At the PBE level, SnGeSi₄ [C222₁] (remark: doubtful: it includes the strain energy of another functional's geometry) shows a mixing energy relative to GeSi₂ and SnSi₂ in the I4̄m2 structure of 6.303 meV per atom.